When Ba4Sr2Pd in C2/m is calculated with r2SCAN meta-GGA, the V/N is 55.7 Å³ per atom.

When La4PNSe2 in P2/m is calculated with r²SCAN+rVV10, the hyperbolic bandwidth is 0.00 eV and the interband ε2 averaged over 800–2500 nm is 11.

We ran r²SCAN shifted to the HSE06 gap on V9O21(PO4) in I-4 and found that its computed absorption threshold measured from the band-gap energy is 0.49 eV, its direct absorption onset at α = 10 μm⁻¹ is 2.81 eV, its direct optical absorption coefficient α at λ = 589 nm is 0.00 per μm and its ideal PCE at 0.5 μm absorber thickness (direct transitions only) is 12.0 %.

When Cs2La2PaSe6 in C2/m is calculated with r²SCAN+rVV10, the electron occupation of the 5p subshell per cesium atom is 6.0, the mean energy of the filled cesium 5p states measured from the valence band edge is -9.50 eV, the electron occupation of the 5d subshell per lanthanum atom is 1.7, the electron occupation of the 4f subshell per lanthanum atom is 0.2, the mean energy of the filled lanthanum 4f states measured from the valence band edge is -2.33 eV and the electron occupation of the 6d subshell per protactinium atom is 2.4.